GGA-PBEsol run on Ag₈AlGa₅ in Pm finished: average DOS within approximately ±0.4 eV of the Fermi level = 0.289 states/eV per atom, enthalpy of mixing ΔH_mix from the R3m end members Ag₄Al₃ and Ag₄Ga₃ = 1.028 meV atom⁻¹
HSE run on Y₄Se₃O₂ in C2/m, Te_Se center (6-fold site), sublattice concentration 1/9 finished: substitution energy E_sub = 1.52 eV